First-principles data

Q: What does HISS give for Pd(Hf) in m-hafnium oxide (total spin moment of 1 μB in the +1 charge state and 0 μB in the 0 charge state) (remark: such values missed their lab check)?
A: The full width at half maximum of the emission band at 0 K for electron capture at charge +1 is 0.49 eV.